First-principles data

| compound | space group | case | functional | remark | result |
|---|---|---|---|---|---|
| HfO2 | Pca21 | Ta on Hf's site next to interstitial H, charge -1, C1 symmetry, local vibrational mode: the 2nd highest of 3 | PBEsol at r2SCAN's lattice | - | vibrational frequency in the harmonic approximation 1396 cm-1 |
| monoclinic ZrO2 | P21/c | C on O's site, on the O site with 4 Zr neighbours at a mean 2.21 Å, net spin 1 μB at charge +1 and 0 μB at charge 0, in a metastable form at charge +1 | HISS | one charge is never the lowest (negative U); this method missed its lab check | (0/1+) donor level above the valence band 3.55 eV; (0/1+) donor level below the conduction band 2.59 eV |
| Zr-doped InP (F-43m, 6.1×10²⁰ cm⁻³, 3.12% of In sites substituted) | - | neutral dopant superlattice, lattice fixed at the undoped r2SCAN+rVV10 value, -42m site, without SOC | r²SCAN | not checked against measurements; another form is close in energy, and other methods may prefer it; dopant states pin the Fermi level, so the carrier count is an estimate | mean energy of the minority-spin Zr d level in the conduction band relative to the VBM 2.12 eV; lowest energy of the minority-spin Zr d-like level lying in the conduction band, measured from the valence-band maximum 1.83 eV; maximum energy of the minority-spin Zr d level within the conduction band above the VBM 2.59 eV; occupied fraction of the Zr d-derived minority-spin level inside the conduction band 0.0 %; Zr weight of the minority-spin Zr d level in the CB 43 % |
| breakdown of Zn(C2H5)2* into Zn(C2H5)* and C2H5* on an Ru(0001) surface carrying a preadsorbed O layer of 9.8 atoms per nm² | - | A = 1.02 nm² | rev-vdW-DF2 | this method missed its lab check on clean surfaces' barriers; the clean surface's value is doubtful; it binds differently on the clean surface | transition-state destabilization relative to the clean surface, both energies referenced to the gas (positive = less stable) 0.05 eV |
| MoSi2 | I4/mmm | 0.2 at.% excess Mo | PBEsol + transition-state theory with r2SCAN vibrations | the same calculation in r2SCAN missed its lab check on diffusion in compounds; may not be converged with the cell's size; a lower path may exist | activation energy for net-transport (non-tracer) diffusion of Mo in the basal plane at 300 °C 1.25 eV; log10[D_Mo (cm² s⁻¹)] for net mass transport, not tracer diffusion, at 100 °C, ⊥ c -21.8; log10[D_Mo (cm² s⁻¹)] for net mass transport, not tracer diffusion, at 300 °C, ⊥ c -15.9; log10[D_Mo (cm² s⁻¹)] for net mass transport, not tracer diffusion, at 400 °C, ⊥ c -14.2 |
| amorphous In-Ga-Zn-O (In:Ga:Zn = 4:1:1) | - | In atom (bonded to 6 O; 3.62 Å from the defect) at interstitial H (charge -1; as H on metal; nearest metals In at 1.8 Å, In at 3.1 Å, In at 3.4 Å, In at 3.5 Å and In at 3.5 Å) | r²SCAN | not checked against measurements; a learned potential made the glass; usually not the lowest form at this charge; without the cell's charged background, about 0.2 eV higher per unit of positive charge; with the core hole its sign may differ | initial-state In 1s core-level binding energy shift relative to the In average in the defect-free film 0.11 eV; In 1s binding energy shift in the initial-state approximation, relative to the same atom without the defect 0.00 eV |
| amorphous In-Ga-O with In:Ga = 1:2 | - | O atom (neighbours Ga at 1.92 Å (which has 5 O), In at 2.13 Å (6 O), In at 2.14 Å (6 O), In at 2.38 Å (6 O)), quenched structure 3, no defects | r2SCAN ΔSCF | not checked against measurements; a learned potential made the glass | O 1s BE shift vs. mean O BE of the defect-free film -0.45 eV |
| non-crystalline In2O3 | - | O atom (neighbours In at 2.03 Å (which has 5 O), In at 2.05 Å (5 O), In at 2.09 Å (6 O)), pristine structure from quench run 5, 1 eV line broadening, absolute energy scale set by the measured peak of ZnO | r2SCAN with a full core hole | such values missed their lab check; a learned potential made the glass | O K-edge absorption onset at a cross section of 0.25 Mb 531.51 eV; intensity-weighted mean energy of the O K-edge absorption (528–548 eV) 538.41 eV; O K-edge XANES peak energy (peak 1 of 3) 533.3 eV; O K-edge XAS peak position (peak 2 of 3) 536.3 eV; energy position of peak 3 of 3 in the O K-edge absorption spectrum 538.6 eV |
| bare amorphous Al2O3 substrate | - | surface Al atom (bonded to 4 O, and to P of the adsorbate; 1.2 Å below the adsorbate-free surface's top heavy atom) beside intact adsorbed PH3, θ = 0.90 nm⁻² | PBEsol ΔSCF on r2SCAN+rVV10 geometries | its lab check passed, but had no case like this; one small patch, and a learned potential made the glass; its calibration, in a metal, may not carry over | binding energy Eb of the aluminum 2p3/2 level with respect to the vacuum level of the surface without adsorbates (calibrated to one measured line) 79.99 eV |
| hexagonal BN | P63mc | wurtzite, (0001)[1-100] shear, all other stress components relaxed | r²SCAN | this method missed its lab check; in r2SCAN an instability sets in before the peak | ideal shear strength τ_max (first peak of true stress vs. strain) 74.2 GPa; τ_ideal/G 0.212 |
| diffusion of the interstitial B along the Σ5 (310)[001] symmetric tilt grain boundary in fluorite NiSi2 | - | - | PBEsol | not checked against measurements | energy barrier to migration along [001] 1.61 eV |
| amorphous In-Ga-Zn-O (In:Ga:Zn = 1:1:2) | - | In atom (bonded to 6 O at 2.11 to 2.30 Å), quenched structure 7, no defects | HSE06 on r2SCAN geometries | such values missed their lab check, which had only other elements; a learned potential made the glass; the sign means little, as η is near 1 | ¹¹⁵In quadrupole coupling C_Q (eQV_zz/h) 104 MHz |